Relaxed structures from a DFT study of C at the Σ13 (431)[-111] symmetric tilt grain boundary in bcc W

They can include metastable forms and reference structures, such as a clean host or a free molecule. Learned potentials proposed many of the starting structures, and made any amorphous part.

A periodic cell (CW159), relaxed in r2SCAN with the first 24 atoms held:
160
Lattice="10.9777 0 0 -4.574 9.3292 0 0 0 25.4764" pbc="T T T"
W -2.201 6.337 0.622
W 0.543 6.337 0.622
W 3.288 6.337 0.622
W 6.032 6.337 0.622
W -2.967 8.929 0.946
W -0.223 8.929 0.946
W 2.522 8.929 0.946
W 5.266 8.929 0.946
W 0.808 2.216 1.756
W 3.553 2.216 1.756
W 6.297 2.216 1.756
W 9.042 2.216 1.756
W -1.479 6.88 23.72
W 1.266 6.88 23.72
W 4.01 6.88 23.72
W 6.755 6.88 23.72
W -0.68 4.264 24.531
W 2.065 4.264 24.531
W 4.809 4.264 24.531
W 7.553 4.264 24.531
W 0.086 1.672 24.854
W 2.83 1.672 24.854
W 5.575 1.672 24.854
W 8.319 1.672 24.854
W -0.286 4.636 2.379
W 2.459 4.635 2.38
W 5.202 4.635 2.378
W 7.948 4.636 2.38
W -1.185 7.189 2.987
W 1.558 7.19 2.987
W 4.302 7.19 2.986
W 7.047 7.19 2.985
W 2.517 0.344 3.521
W 5.261 0.345 3.525
W 8.003 0.345 3.525
W 10.748 0.344 3.521
W -1.157 2.859 4.233
W 1.586 2.86 4.233
W 4.331 2.859 4.234
W 7.074 2.858 4.234
W -2.088 5.379 4.847
W 6.143 5.379 4.849
W 0.658 5.381 4.85
W 3.397 5.381 4.85
W -3.011 7.888 5.449
W -0.262 7.892 5.46
W 2.476 7.891 5.457
W 5.217 7.889 5.454
W 0.666 1.059 6.053
W 3.41 1.062 6.055
W 6.149 1.056 6.066
W 8.892 1.059 6.057
W -0.27 3.59 6.721
W 2.476 3.592 6.724
W 5.219 3.59 6.725
W 7.962 3.58 6.72
W -1.162 6.087 7.327
W 1.57 6.099 7.343
W 4.316 6.095 7.337
W 7.066 6.089 7.323
W -2.082 8.591 7.923
W 6.141 8.598 7.923
W 0.657 8.603 7.964
W 3.387 8.604 7.951
W 1.555 1.792 8.532
W 9.782 1.779 8.543
W 4.302 1.794 8.551
W 7.024 1.772 8.57
W 0.634 4.306 9.248
W 6.119 4.303 9.245
W 8.855 4.292 9.223
W 3.372 4.315 9.258
W -2.98 6.792 9.777
W 2.502 6.822 9.822
W 5.245 6.801 9.79
W -0.205 6.788 9.882
W 0.694 0.008 10.381
W 8.898 0.014 10.416
W 3.408 0.065 10.37
W 1.54 9.274 10.555
W -0.373 2.408 10.993
W 5.104 2.428 11.03
W 7.83 2.408 11.009
W 2.353 2.464 10.995
W -1.309 4.853 11.741
W 4.275 5.069 11.8
W 7.006 5.07 11.803
W 1.478 5.157 11.878
C -0.027 6.575 12.06
W -1.805 7.64 12.082
W 6.295 7.661 12.123
W 3.508 7.669 12.155
W 3.115 3.057 13.349
W 6.711 0.502 13.38
W 0.376 3.012 13.355
W 8.603 3 13.373
W 5.868 3.07 13.364
W 3.97 0.465 13.487
W 1.187 0.426 13.623
W 9.431 0.42 13.68
W 0.246 7.133 14.116
W 2.922 7.133 14.528
W 5.643 7.138 14.497
W -2.578 7.157 14.462
W -1.507 4.745 15.08
W 1.226 4.741 15.067
W 3.979 4.711 15.112
W 6.729 4.728 15.111
W 2.132 2.142 15.677
W 4.876 2.138 15.664
W -0.617 2.161 15.699
W 7.607 2.154 15.701
W -4.312 9.001 16.233
W -1.546 8.979 16.169
W 1.165 8.986 16.151
W 3.907 9.012 16.226
W -0.632 6.492 16.887
W 2.085 6.487 16.927
W 7.592 6.488 16.933
W 4.847 6.482 16.954
W 0.271 3.966 17.544
W 3.014 3.956 17.545
W 8.507 3.966 17.547
W 5.76 3.956 17.557
W 1.199 1.443 18.142
W 3.937 1.438 18.135
W 6.672 1.441 18.142
W 9.423 1.45 18.153
W -2.483 8.273 18.743
W 0.254 8.275 18.73
W 2.996 8.276 18.75
W 5.743 8.278 18.755
W -1.562 5.748 19.411
W 1.177 5.744 19.418
W 3.92 5.742 19.424
W 6.672 5.743 19.426
W -0.672 3.243 20.02
W 2.071 3.239 20.023
W 4.814 3.238 20.023
W 7.561 3.241 20.025
W 0.246 0.729 20.628
W 2.991 0.726 20.625
W 5.731 0.725 20.623
W 8.475 0.73 20.63
W -3.408 7.536 21.241
W -0.665 7.536 21.239
W 2.076 7.537 21.242
W 4.823 7.536 21.245
W 0.261 5.02 21.949
W 3.005 5.018 21.953
W 5.749 5.018 21.954
W 8.496 5.018 21.953
W 1.127 2.533 22.49
W 3.871 2.531 22.491
W 6.614 2.533 22.491
W 9.36 2.533 22.492
W -2.553 9.302 23.097
W 0.191 9.302 23.097
W 2.934 9.303 23.097
W 5.68 9.302 23.098

A slab (CW160), relaxed in r2SCAN with the first 24 atoms held:
161
Lattice="10.9777 0 0 -4.574 9.3292 0 0 0 37.17" pbc="T T F"
W -1.469 6.892 16.828
W 1.276 6.892 16.828
W 4.021 6.892 16.828
W 6.765 6.892 16.828
W -0.683 4.277 17.642
W 2.061 4.277 17.642
W 4.806 4.277 17.642
W 7.55 4.277 17.642
W 0.099 1.695 17.963
W 2.843 1.695 17.963
W 5.588 1.695 17.963
W 8.332 1.695 17.963
W -2.188 6.359 19.203
W 0.556 6.359 19.203
W 3.301 6.359 19.203
W 6.045 6.359 19.203
W -2.97 8.942 19.523
W -0.226 8.942 19.523
W 2.519 8.942 19.523
W 5.263 8.942 19.523
W 0.819 2.227 20.337
W 3.563 2.227 20.337
W 6.308 2.227 20.337
W 9.052 2.227 20.337
W 2.918 2.786 6.496
W 5.649 2.787 6.492
W 8.33 2.784 6.486
W 0.14 3.055 6.465
C -0.156 5.134 6.673
W 3.841 0.329 7.017
W 6.561 0.332 7.029
W 1.094 0.383 7.009
W 9.345 0.401 7.017
W 0.217 7.066 7.502
W -2.565 7.25 7.614
W 3.001 7.221 7.644
W 5.719 7.216 7.624
W -1.637 4.708 8.144
W 3.935 4.704 8.13
W 6.632 4.71 8.125
W 1.285 4.688 8.21
W 2.068 2.149 8.799
W -0.682 2.204 8.795
W 4.807 2.159 8.808
W 7.542 2.166 8.812
W -4.35 9.001 9.408
W -1.588 8.971 9.396
W 1.141 8.987 9.416
W 3.894 8.997 9.413
W -0.649 6.468 10.015
W 2.098 6.494 10.035
W 4.839 6.479 10.041
W 7.572 6.482 10.034
W 5.737 3.979 10.644
W 0.242 3.978 10.655
W 3 3.974 10.66
W 8.468 3.975 10.666
W 1.149 1.456 11.298
W 3.89 1.458 11.301
W 6.633 1.454 11.301
W 9.379 1.467 11.299
W -2.516 8.263 11.895
W 0.225 8.263 11.895
W 2.975 8.268 11.901
W 5.716 8.269 11.897
W -1.588 5.746 12.541
W 1.158 5.747 12.541
W 3.904 5.746 12.54
W 6.646 5.748 12.542
W -0.694 3.257 13.15
W 2.048 3.256 13.149
W 4.797 3.255 13.149
W 7.536 3.26 13.147
W 0.232 0.741 13.759
W 2.976 0.74 13.76
W 5.719 0.738 13.76
W 8.464 0.743 13.762
W -3.416 7.548 14.364
W -0.672 7.546 14.365
W 2.074 7.546 14.367
W 4.818 7.548 14.368
W 0.254 5.031 15.066
W 2.999 5.03 15.065
W 5.743 5.03 15.067
W 8.487 5.03 15.064
W 1.121 2.545 15.606
W 3.865 2.544 15.606
W 6.609 2.545 15.608
W 9.353 2.545 15.606
W -2.554 9.313 16.222
W 0.19 9.313 16.222
W 2.935 9.313 16.223
W 5.679 9.314 16.222
W -0.266 4.648 20.943
W 2.479 4.648 20.943
W 5.223 4.648 20.943
W 7.967 4.648 20.943
W -1.167 7.208 21.56
W 1.578 7.208 21.56
W 4.322 7.208 21.56
W 7.067 7.209 21.56
W 2.543 0.365 22.099
W 5.287 0.365 22.099
W 8.031 0.365 22.098
W 10.776 0.365 22.099
W -1.128 2.881 22.8
W 1.617 2.881 22.8
W 4.361 2.881 22.8
W 7.105 2.881 22.8
W -2.054 5.403 23.404
W 0.69 5.403 23.404
W 3.434 5.403 23.404
W 6.179 5.403 23.404
W -2.983 7.92 24.018
W -0.239 7.921 24.018
W 2.506 7.921 24.018
W 5.25 7.921 24.018
W 0.704 1.079 24.624
W 3.448 1.078 24.624
W 6.193 1.079 24.625
W 8.937 1.079 24.625
W -0.231 3.598 25.268
W 2.513 3.598 25.268
W 5.258 3.598 25.268
W 8.002 3.598 25.268
W -1.139 6.123 25.86
W 1.606 6.123 25.86
W 4.35 6.123 25.86
W 7.095 6.123 25.86
W -2.037 8.642 26.519
W 0.707 8.642 26.519
W 3.452 8.642 26.519
W 6.196 8.642 26.519
W 1.635 1.805 27.133
W 4.38 1.805 27.133
W 7.124 1.805 27.133
W 9.868 1.805 27.133
W -2.06 4.323 27.75
W 0.684 4.323 27.75
W 3.429 4.323 27.75
W 6.173 4.323 27.75
W -2.963 6.835 28.354
W -0.219 6.835 28.354
W 2.525 6.835 28.354
W 5.27 6.835 28.354
W 0.703 0.041 29.037
W 3.448 0.041 29.037
W 6.192 0.041 29.037
W 8.937 0.041 29.037
W -0.221 2.54 29.539
W 2.523 2.54 29.539
W 5.267 2.54 29.539
W 8.012 2.54 29.539
W -1.192 5.028 30.141
W 1.552 5.028 30.141
W 4.297 5.028 30.141
W 7.041 5.028 30.141
W -2.119 7.466 30.669
W 0.625 7.466 30.669
W 3.37 7.466 30.669
W 6.114 7.466 30.669

A slab (CW160), relaxed in r2SCAN with the first 24 atoms held:
161
Lattice="10.9777 0 0 -4.574 9.3292 0 0 0 37.17" pbc="T T F"
W -1.469 6.892 16.828
W 1.276 6.892 16.828
W 4.021 6.892 16.828
W 6.765 6.892 16.828
W -0.683 4.277 17.642
W 2.061 4.277 17.642
W 4.806 4.277 17.642
W 7.55 4.277 17.642
W 0.099 1.695 17.963
W 2.843 1.695 17.963
W 5.588 1.695 17.963
W 8.332 1.695 17.963
W -2.188 6.359 19.203
W 0.556 6.359 19.203
W 3.301 6.359 19.203
W 6.045 6.359 19.203
W -2.97 8.942 19.523
W -0.226 8.942 19.523
W 2.519 8.942 19.523
W 5.263 8.942 19.523
W 0.819 2.227 20.337
W 3.563 2.227 20.337
W 6.308 2.227 20.337
W 9.052 2.227 20.337
W 0.17 2.801 6.497
W 2.914 2.801 6.497
W 5.659 2.801 6.497
W 8.403 2.801 6.497
W 1.097 0.362 7.024
W 3.841 0.362 7.025
W 6.585 0.362 7.025
W 9.33 0.362 7.025
W -2.507 7.204 7.627
W 0.238 7.204 7.626
W 2.982 7.204 7.627
W 5.727 7.204 7.627
W -1.582 4.705 8.128
W 1.162 4.705 8.128
W 3.907 4.705 8.128
W 6.651 4.705 8.128
W -0.675 2.169 8.812
W 2.07 2.169 8.812
W 4.814 2.169 8.812
W 7.558 2.169 8.812
W -4.346 8.987 9.416
W -1.601 8.987 9.416
W 1.143 8.987 9.416
W 3.887 8.987 9.416
W -0.65 6.469 10.033
W 2.094 6.469 10.033
W 4.838 6.469 10.033
W 7.583 6.469 10.033
W 0.251 3.976 10.646
W 2.996 3.976 10.646
W 5.74 3.976 10.646
W 8.485 3.976 10.646
W 1.15 1.458 11.305
W 3.894 1.458 11.305
W 6.638 1.458 11.305
W 9.383 1.458 11.305
W -2.517 8.262 11.897
W 0.227 8.262 11.897
W 2.972 8.262 11.897
W 5.716 8.262 11.897
W -1.582 5.743 12.541
W 1.162 5.743 12.541
W 3.907 5.743 12.541
W 6.651 5.743 12.541
W -0.695 3.256 13.147
W 2.049 3.256 13.147
W 4.794 3.256 13.147
W 7.538 3.256 13.147
W 0.233 0.738 13.762
W 2.978 0.738 13.762
W 5.722 0.738 13.762
W 8.466 0.738 13.762
W -3.414 7.545 14.365
W -0.67 7.546 14.365
W 2.075 7.545 14.365
W 4.819 7.545 14.365
W 0.256 5.029 15.067
W 3.001 5.03 15.067
W 5.745 5.03 15.067
W 8.49 5.03 15.066
W 1.121 2.543 15.605
W 3.865 2.544 15.606
W 6.61 2.544 15.605
W 9.354 2.544 15.606
W -2.553 9.313 16.223
W 0.192 9.312 16.223
W 2.936 9.312 16.223
W 5.681 9.313 16.223
W -0.265 4.648 20.942
W 2.479 4.647 20.942
W 5.223 4.648 20.943
W 7.968 4.647 20.943
W -1.166 7.208 21.56
W 1.578 7.207 21.56
W 4.323 7.206 21.559
W 7.068 7.206 21.561
W 2.545 0.364 22.098
W 5.286 0.364 22.1
W 8.03 0.363 22.094
W 10.777 0.363 22.098
W -1.127 2.879 22.799
W 1.618 2.88 22.802
W 4.361 2.879 22.802
W 7.105 2.88 22.801
W -2.052 5.401 23.406
W 0.691 5.401 23.404
W 3.435 5.401 23.405
W 6.181 5.401 23.405
W -2.98 7.918 24.02
W -0.238 7.918 24.02
W 2.506 7.92 24.017
W 5.252 7.919 24.017
W 0.711 1.076 24.62
W 3.445 1.078 24.63
W 6.191 1.078 24.627
W 8.939 1.081 24.621
W -0.23 3.595 25.264
W 2.514 3.597 25.274
W 5.257 3.597 25.273
W 8.002 3.601 25.266
W -1.133 6.12 25.867
W 1.609 6.124 25.86
W 4.356 6.119 25.858
W 7.102 6.118 25.865
W -2.033 8.641 26.524
W 0.702 8.648 26.523
W 3.447 8.632 26.514
W 6.202 8.632 26.512
W 1.625 1.812 27.15
W 4.365 1.814 27.145
W 7.118 1.808 27.133
W 9.851 1.784 27.081
W 0.694 4.332 27.729
W 6.179 4.322 27.749
W -2.042 4.311 27.761
W 3.426 4.329 27.765
W 2.554 6.872 28.334
W -2.934 6.819 28.365
W -0.199 6.833 28.371
W 5.288 6.827 28.354
W 0.711 0.015 29.017
W 8.942 0.037 29.012
W 3.435 0.056 29.047
W 6.184 0.051 29.036
W -0.251 2.496 29.541
W 5.232 2.547 29.548
W 7.995 2.541 29.523
W 2.501 2.541 29.615
W 4.333 5.032 30.14
W 7.081 5.023 30.146
W -1.156 4.997 30.215
W 1.598 5.073 30.177
W -2.103 7.457 30.685
W 0.629 7.507 30.673
W 3.387 7.493 30.654
W 6.138 7.464 30.665
C 0.621 3.566 30.973

A slab (CW160), relaxed in r2SCAN with the first 24 atoms held:
161
Lattice="10.9777 0 0 -4.574 9.3292 0 0 0 37.17" pbc="T T F"
W -1.469 6.892 16.828
W 1.276 6.892 16.828
W 4.021 6.892 16.828
W 6.765 6.892 16.828
W -0.683 4.277 17.642
W 2.061 4.277 17.642
W 4.806 4.277 17.642
W 7.55 4.277 17.642
W 0.099 1.695 17.963
W 2.843 1.695 17.963
W 5.588 1.695 17.963
W 8.332 1.695 17.963
W -2.188 6.359 19.203
W 0.556 6.359 19.203
W 3.301 6.359 19.203
W 6.045 6.359 19.203
W -2.97 8.942 19.523
W -0.226 8.942 19.523
W 2.519 8.942 19.523
W 5.263 8.942 19.523
W 0.819 2.227 20.337
W 3.563 2.227 20.337
W 6.308 2.227 20.337
W 9.052 2.227 20.337
W 0.17 2.8 6.497
W 2.915 2.8 6.497
W 5.659 2.801 6.497
W 8.403 2.8 6.497
W 1.097 0.362 7.025
W 3.841 0.362 7.025
W 6.586 0.362 7.025
W 9.33 0.362 7.025
W -2.506 7.204 7.627
W 0.238 7.204 7.627
W 2.982 7.204 7.627
W 5.727 7.204 7.627
W -1.582 4.705 8.128
W 1.163 4.704 8.128
W 3.907 4.704 8.128
W 6.652 4.705 8.128
W -0.674 2.169 8.812
W 2.07 2.169 8.812
W 4.815 2.169 8.812
W 7.559 2.169 8.812
W -4.345 8.986 9.416
W -1.601 8.986 9.416
W 1.143 8.986 9.416
W 3.888 8.986 9.416
W -0.65 6.469 10.033
W 2.094 6.469 10.033
W 4.839 6.469 10.033
W 7.583 6.469 10.033
W 0.252 3.976 10.646
W 2.996 3.976 10.646
W 5.741 3.976 10.646
W 8.485 3.976 10.646
W 1.15 1.458 11.305
W 3.894 1.458 11.306
W 6.639 1.458 11.306
W 9.383 1.458 11.306
W -2.517 8.262 11.897
W 0.228 8.262 11.897
W 2.972 8.262 11.897
W 5.716 8.262 11.897
W -1.582 5.743 12.541
W 1.163 5.743 12.541
W 3.907 5.742 12.541
W 6.651 5.743 12.541
W -0.695 3.255 13.147
W 2.05 3.256 13.148
W 4.794 3.255 13.147
W 7.538 3.255 13.148
W 0.234 0.738 13.761
W 2.978 0.738 13.762
W 5.723 0.738 13.762
W 8.467 0.738 13.762
W -3.414 7.545 14.365
W -0.67 7.545 14.365
W 2.075 7.545 14.365
W 4.819 7.545 14.365
W 0.256 5.029 15.067
W 3.001 5.029 15.067
W 5.745 5.029 15.067
W 8.49 5.029 15.067
W 1.121 2.544 15.606
W 3.866 2.543 15.606
W 6.61 2.544 15.606
W 9.354 2.543 15.606
W -2.552 9.313 16.223
W 0.192 9.313 16.223
W 2.937 9.313 16.223
W 5.681 9.312 16.223
W -0.266 4.648 20.943
W 2.478 4.647 20.945
W 5.222 4.647 20.944
W 7.968 4.648 20.944
W -1.166 7.207 21.561
W 1.577 7.206 21.559
W 4.322 7.204 21.558
W 7.068 7.207 21.558
W 2.542 0.364 22.1
W 5.283 0.364 22.099
W 8.029 0.362 22.094
W 10.777 0.363 22.096
W -1.126 2.881 22.796
W 1.616 2.881 22.804
W 4.358 2.881 22.802
W 7.103 2.882 22.797
W -2.05 5.401 23.407
W 0.691 5.4 23.411
W 3.432 5.401 23.409
W 6.18 5.401 23.405
W -2.978 7.916 24.018
W -0.237 7.916 24.021
W 2.502 7.918 24.011
W 5.253 7.914 24.008
W 0.707 1.078 24.623
W 3.441 1.081 24.631
W 6.184 1.08 24.617
W 8.932 1.076 24.603
W -0.223 3.604 25.281
W 2.512 3.599 25.287
W 5.253 3.6 25.274
W 8.007 3.6 25.264
W -1.127 6.116 25.88
W 1.605 6.116 25.88
W 4.354 6.119 25.858
W 7.11 6.112 25.864
W -2.028 8.636 26.518
W 0.7 8.646 26.515
W 3.448 8.641 26.488
W 6.204 8.625 26.495
W 4.356 1.819 27.14
W 7.105 1.812 27.118
W 9.844 1.783 27.08
W 1.613 1.81 27.154
W 6.181 4.324 27.743
W -2.04 4.3 27.77
W 0.698 4.327 27.782
W 3.427 4.341 27.782
W 2.565 6.894 28.337
W -2.92 6.811 28.363
W -0.186 6.848 28.388
W 5.3 6.827 28.352
W 8.916 0.009 28.992
W 3.428 0.063 29.04
W 6.17 0.068 29.02
W -3.851 9.293 28.993
W -0.414 2.288 29.513
W 7.921 2.527 29.528
W 5.218 2.543 29.556
W 2.461 2.592 29.571
W -1.099 4.998 30.156
W 7.112 5.03 30.159
W 4.434 5.056 30.15
W 1.784 5.325 30.241
C 0.692 3.691 30.376
W -2.088 7.467 30.685
W 6.159 7.473 30.674
W 0.621 7.617 30.705
W 3.424 7.575 30.688

A slab (CW160), relaxed in r2SCAN with the first 24 atoms held:
161
Lattice="10.9777 0 0 -4.574 9.3292 0 0 0 37.17" pbc="T T F"
W -1.469 6.892 16.828
W 1.276 6.892 16.828
W 4.021 6.892 16.828
W 6.765 6.892 16.828
W -0.683 4.277 17.642
W 2.061 4.277 17.642
W 4.806 4.277 17.642
W 7.55 4.277 17.642
W 0.099 1.695 17.963
W 2.843 1.695 17.963
W 5.588 1.695 17.963
W 8.332 1.695 17.963
W -2.188 6.359 19.203
W 0.556 6.359 19.203
W 3.301 6.359 19.203
W 6.045 6.359 19.203
W -2.97 8.942 19.523
W -0.226 8.942 19.523
W 2.519 8.942 19.523
W 5.263 8.942 19.523
W 0.819 2.227 20.337
W 3.563 2.227 20.337
W 6.308 2.227 20.337
W 9.052 2.227 20.337
W 0.17 2.801 6.497
W 2.914 2.801 6.497
W 5.659 2.801 6.496
W 8.403 2.801 6.497
W 1.097 0.362 7.024
W 3.841 0.362 7.024
W 6.586 0.362 7.024
W 9.33 0.362 7.024
W -2.506 7.204 7.626
W 0.238 7.204 7.626
W 2.982 7.204 7.626
W 5.727 7.204 7.626
W -1.582 4.705 8.128
W 1.163 4.705 8.128
W 3.907 4.705 8.128
W 6.652 4.705 8.128
W -0.674 2.169 8.811
W 2.07 2.169 8.811
W 4.814 2.169 8.811
W 7.559 2.169 8.811
W -4.345 8.987 9.416
W -1.601 8.987 9.416
W 1.143 8.987 9.416
W 3.888 8.987 9.416
W -0.65 6.469 10.033
W 2.094 6.469 10.032
W 4.839 6.469 10.033
W 7.583 6.469 10.033
W 0.252 3.976 10.646
W 2.996 3.976 10.646
W 5.741 3.976 10.646
W 8.485 3.976 10.646
W 1.15 1.458 11.305
W 3.894 1.458 11.305
W 6.639 1.458 11.305
W 9.383 1.458 11.305
W -2.517 8.262 11.897
W 0.228 8.262 11.897
W 2.972 8.262 11.897
W 5.717 8.262 11.897
W -1.582 5.743 12.541
W 1.163 5.743 12.541
W 3.907 5.743 12.541
W 6.651 5.743 12.541
W -0.695 3.256 13.147
W 2.05 3.256 13.147
W 4.794 3.256 13.147
W 7.539 3.256 13.147
W 0.234 0.738 13.762
W 2.978 0.738 13.762
W 5.723 0.738 13.762
W 8.467 0.738 13.762
W -3.414 7.545 14.365
W -0.669 7.545 14.365
W 2.075 7.545 14.365
W 4.819 7.545 14.365
W 0.257 5.029 15.067
W 3.001 5.03 15.067
W 5.745 5.029 15.067
W 8.49 5.03 15.067
W 1.121 2.544 15.606
W 3.865 2.544 15.606
W 6.61 2.543 15.606
W 9.354 2.544 15.606
W -2.552 9.313 16.223
W 0.193 9.312 16.224
W 2.937 9.312 16.223
W 5.681 9.313 16.223
W -0.266 4.647 20.944
W 2.477 4.648 20.943
W 5.221 4.647 20.942
W 7.967 4.647 20.941
W -1.167 7.209 21.56
W 1.577 7.208 21.56
W 4.322 7.208 21.56
W 7.067 7.207 21.56
W 2.542 0.365 22.099
W 5.286 0.363 22.098
W 8.032 0.364 22.097
W 10.776 0.364 22.099
W -1.128 2.881 22.801
W 1.618 2.88 22.801
W 4.359 2.88 22.8
W 7.103 2.878 22.794
W -2.055 5.401 23.406
W 0.69 5.403 23.406
W 3.434 5.403 23.407
W 6.178 5.401 23.405
W -2.982 7.918 24.021
W -0.239 7.919 24.019
W 2.506 7.918 24.019
W 5.25 7.919 24.019
W 0.705 1.077 24.627
W 3.447 1.078 24.627
W 6.191 1.079 24.623
W 8.937 1.079 24.623
W -0.222 3.596 25.269
W 2.51 3.6 25.274
W 5.255 3.599 25.271
W 8.005 3.602 25.268
W -1.138 6.119 25.861
W 1.607 6.121 25.867
W 4.35 6.123 25.866
W 7.093 6.127 25.861
W -2.036 8.641 26.525
W 0.707 8.642 26.512
W 3.458 8.64 26.514
W 6.201 8.639 26.521
W 1.638 1.806 27.141
W 4.371 1.81 27.138
W 7.116 1.798 27.125
W 9.876 1.8 27.131
W -2.083 4.302 27.701
W 0.675 4.329 27.773
W 3.413 4.333 27.767
W 6.16 4.324 27.751
W -0.214 6.843 28.334
W -2.956 6.823 28.36
W 2.528 6.845 28.368
W 5.28 6.838 28.361
W 0.733 0.024 29.047
W 8.955 0.03 29.038
W 6.227 0.096 29.003
W 3.46 0.035 29.057
W -0.217 2.523 29.529
W 5.253 2.549 29.547
W 8.016 2.544 29.517
W 2.508 2.554 29.556
W 4.279 5.026 30.15
W 7.024 5.031 30.143
W -1.212 4.984 30.163
W 1.528 5.045 30.235
W -2.1 7.418 30.71
W 3.392 7.485 30.671
W 6.162 7.465 30.683
W 0.676 7.552 30.678
C -0.205 6.007 31.544
